Computed values

Task: estimate the a fit to the RPA's screening (on r2SCAN's bands) result for AgGaTeSe [Pna21].
Answer: range-separation parameter μ 1.19 Å⁻¹